monoclinic SnTiSe₄ in P2/m, under biaxial strain of -3% in the (100) plane; DFT-LDA; volume 22.3 Å³/atom
trigonal Sn₂Si₅Ge in P3m1, +1% uniaxial deformation along [112̄0]; r2SCAN meta-GGA; density of states within about 0.2 eV of the Fermi level 0.039 states/eV per atom; energy relative to the unstrained cell 0.889 meV/atom; uniaxial stress, positive in tension 1.223 GPa
Hf3N4 in Fd-3m; SCAN; calculated smallest direct gap 1.394 eV; vs measured: Hf3N4 (cubic (c-Hf3N4), I-43d): band gap 1.8 eV
orthorhombic Ga₂In₄As₃Sb₃ in Amm2, under an applied pressure of 6 GPa; r²SCAN+D3(BJ); calculated band gap 0.00 eV